A Br atom (in Br3Si; bonded to Si, and to Ti of the surface; one of 2 alike) of reacted SiBr4 (split into Br3Si (on Ti) and Br (on Ti)) on bare, unpassivated (100) TiN (adsorption density 0.86 nm⁻²) was studied in r2SCAN+rVV10 (remark: other products may be lower), where its length of the Br–Si bond equals 2.41 angstrom, its Br–Ti bond length to the surface equals 2.76 angstrom and its height z (z = 0 at the top heavy atom of the adsorbate-free surface) equals 2.7 angstrom.